First-principles data

Task: estimate the r2SCAN+rVV10 result for MoCl5/Si(111):H, with each top-layer Si bonded to a single H (coverage 0.87 × 10¹⁴ cm⁻², molecular state) (remark: the gap nearly closes, so it's sensitive to the cell and method).
Answer: deformation energy of the surface 0.01 eV, adsorbate contribution to the deformation energy 0.02 eV, interaction energy of the deformed adsorbate and surface -0.53 eV, E_ads,nl (nonlocal dispersion part of the adsorption energy) -0.29 eV, ΔZPE_ads 0.01 eV and ω_max of the adsorbate (harmonic) 443 1/cm